Compound, Symmetry, System, Functional, Remark, Substitution energy [eV]
orthorhombic chromium monoboride, -, "copper-for-chromium substitution (Cu_Cr), 1 in 12", AM05, doubtful: it includes the strain energy of another functional's geometry, 1.94
WReO6 (tungsten rhenium oxide), P4/mmm, "vanadium-for-tungsten substitution, 1 in 4", DFT-PBE, doubtful: it includes the strain energy of another functional's geometry, 0.74
ordered Ge0.5Si2.5N4, Pm, "selenium-for-nitrogen substitution (Se_N) (site 8 of 8), 1 in 16", DFT-PBE, -, 6.39
Mg2PCl, R3m, "tellurium-for-chlorine substitution (Te_Cl), under +1.2% of biaxial strain in the (0001) plane (on the ordered crystal's own axes), 1 in 7", DFT-PBEsol, doubtful: it includes the strain energy of another functional's geometry, 1.60
LaCu2Si2 (lanthanum copper silicide), I4/mmm, "cobalt-for-copper substitution (Co_Cu), 1 in 10", DFT-r2SCAN, -, 0.21
Pb2AlTaO6 (lead aluminum tantalum oxide), P4/mmm, "tungsten-for-tantalum substitution (W_Ta), 1 in 4", MS2, doubtful: it includes the strain energy of another functional's geometry, 3.34
dihafnium sulfide (Hf2S), Cmcm, "bromine-for-sulfur substitution (Br_S), under -0.75% of biaxial strain in the (11-20) plane, 1 in 8", DFT-PBE, -, 2.60
LuAu2In, Fm-3m, "Mg substituting for In, 1 in 8", PET-OMat-S (machine-learned potential), -, -0.72